| Compound | Case | Functional | Remark | Trap energy ET − EV for the +1/0 transition, with EV of 4H-SiC [eV] | Trap energy ET − EV for the 0/-1 transition, with EV of 4H-SiC [eV] |
|---|---|---|---|---|---|
| Si vacancy near the SiO2/SiC (4H) interface on the polar faces, structure model 4 | within the 4H-SiC layer, 6.4 Å from its C-polar (000-1) face adjoining SiO2 at interface 2, site bonded to 4 C | TASK | one site in one model; the defect moves or rebonds away from this site; a broken-symmetry spin state; the same calculation in HSE06 missed its lab check | 1.78 | 0.96 |